DFT results

Calculations on monoclinic In2Sn5Bi2 [C2/m] with r2SCAN+rVV10 yield a theoretical bandgap energy of 0.0 eV.
With DD-RSH-CAM with spin-orbit coupling, we obtain for monoclinic AgC3O3N2H3S [P21/c] a theoretical bandgap energy of 7.2 eV.
As measured, CdTe (F-43m) has a band gap of 1.47 eV (zinc blende, 298 K). Calculations on zinc-blende CdTe with DD-r2SCANH with spin-orbit coupling yield a theoretical bandgap energy of 1.6 eV.
Calculations on Ac7Pt5Tl [Cmcm] with r²SCAN yield a theoretical bandgap energy of 0.0 eV.